crystal	symmetry	theory	remark	top optical phonon [cm-1]	measured
tetragonal In4GaAs2Bi3	I-4m2	PBE	doubtful: differences from other cells or methods may come from unequal k-meshes, smearings or other settings; without LO-TO splitting	193	-
delta-GaSe	P63mc	r2SCAN+D3(BJ)-ATM	without LO-TO splitting	310	GaSe (ε, P-6m2): highest zone-centre phonon 308 cm⁻¹ (298 K, A1' mode, Raman)